DFT results

1. P63/mmc PdTe(10-10) on Pm-3m SrTiO3(100): r²SCAN+rVV10 shortest distance across 3.30 Å
2. trigonal Ag<sub>2</sub>F(10-10)/orthorhombic BeAl<sub>2</sub>O<sub>4</sub>(100) interface: r²SCAN+rVV10 shortest distance across 1.72 Å, interface dipole -0.0372 eV